DFT results

| Formula | System | Functional | Remark | Bulk-to-segregation-site energy difference for the solute, substitutional in bulk NiSi₂ as reference (negative = exothermic segregation) [eV] |
|---|---|---|---|---|
| Cl occupying a Ni site at the coincidence-site-lattice Σ5 (310)[001] symmetric tilt boundary in fluorite NiSi₂ | substitutional at a Ni site 0.6 Å from the GB plane, one solute per 0.92 nm² | DFT-r2SCAN | not checked against measurements; the solute relaxes over 1 Å off that site | -2.64 |